Calculated properties

amorphous HfO2 with a surface OH density of 6.7 nm⁻², surface Hf atom (bonded to 6 O, and to N of the adsorbate; 1.4 Å below the adsorbate-free surface's top heavy atom) beside intact adsorbed ZrCp(NMe2)3, surface coverage 0.84 nm⁻² | r²SCAN ΔSCF on r²SCAN+rVV10 geometries (remark: its lab check passed, but had no case like this; one small patch, and a learned potential made the glass; its calibration, in a metal, may not carry over; a bond of the surface opens; less sure for a transition metal in a compound) | Hf 4f7/2 core-level binding energy (CLBE, from the surface's pre-adsorption vacuum level, aligned to one measured peak) 21.09 eV